First-principles data

CoRuAl<sub>2</sub> (P4/mmm, no. 123) by r²SCAN (remark: metallic, and in good metals electrons carry most of the heat) => B/G ratio 1.40, longitudinal sound velocity 6.96 km s⁻¹, transverse elastic wave velocity v<sub>t</sub> 4.21 km s⁻¹, average sound velocity 4.65 km s⁻¹, Debye characteristic temperature 597 K, minimum lattice thermal conductivity κ<sub>min</sub> 1.6 W/mK
Tl<sub>2</sub>Cu<sub>2</sub>Hf<sub>3</sub>Se<sub>8</sub> (C2/m, no. 12) by r²SCAN + SOC => valence-band spin splitting 0.00 meV, valence-band linear Rashba/Dresselhaus spin-splitting coefficient 0.00 eV Å, SOC-induced conduction-band spin splitting 0.00 meV, coefficient α of the linear-in-k spin splitting in the conduction band 0.00 eV Å
NiPtCrO<sub>6</sub> (P-31c, no. 163) by r²SCAN+U => principal EFG component V<sub>zz</sub> at the Ni site 0.81 ×10²¹ V/m², EFG asymmetry parameter η at the Ni site 0.00, abs(C<sub>Q</sub>) for Ni 3.19 MHz, highest ν<sub>NQR</sub>(Ni) 1.59 MHz, principal EFG component V<sub>zz</sub> at the Cr site 4.32 ×10²¹ V/m², EFG asymmetry parameter η at the Cr site 0.00
MgV<sub>4</sub>O<sub>4</sub>(PO<sub>4</sub>)<sub>4</sub> (P-1, no. 2) by r²SCAN+U => E<sub>f</sub> -2.46 eV atom⁻¹
Cs<sub>2</sub>ZrBr<sub>5</sub>Cl (I4mm, no. 107) by r²SCAN+rVV10 => E<sub>f</sub> -2.00 eV atom⁻¹
PbGaIBr<sub>4</sub> (C2/m, no. 12) by r²SCAN+rVV10 => principal EFG component V<sub>zz</sub> at the I site -31.5 ×10²¹ V/m², EFG asymmetry parameter η at the I site 0.45, abs(C<sub>Q</sub>) for I 525 MHz, highest ν<sub>NQR</sub>(I) 152 MHz
Zn<sub>2</sub>SiF<sub>8</sub> (C2/m, no. 12) by r²SCAN => pressure coefficient of the band gap dE_g/dP 36.2 meV/GPa, calculated hydrostatic deformation potential of the gap (dE_g/dlnV) -3.06 eV, calculated slope of the minimum direct gap vs. ln(V/V<sub>0</sub>) -3.36 eV, inverse volume compressibility 84.5 GPa
NaZnInCl<sub>6</sub> (P-31c, no. 163) by r²SCAN+rVV10 shifted to the HSE06 gap => long-wavelength limit of the optical refractive index n<sub>∞</sub> 1.79, optical dielectric constant 3.20, index of refraction at 589 nm 1.82, long-wavelength refractive-index anisotropy 0.024, birefringence at 589 nm 0.026, Abbe number V<sub>d</sub> 39
La<sub>2</sub>NiCu<sub>3</sub>Sn<sub>4</sub> (P-4m2, no. 115) by r²SCAN => electronic density of states at the Fermi level N(E<sub>F</sub>) 0.46 per eV per atom
NaGdCr<sub>2</sub>O<sub>8</sub> (I-4m2, no. 119) by r²SCAN => conduction-band effective mass 1.20 m_0
LaYRh<sub>4</sub>Si<sub>4</sub> (P4/mmm, no. 123) by r²SCAN => E<sub>f</sub> -1.16 eV atom⁻¹
Ba<sub>2</sub>Pt<sub>8</sub>Ge (Amm2, no. 38) by r²SCAN => average interband dielectric loss factor ε″ over the 800–2500 nm band 41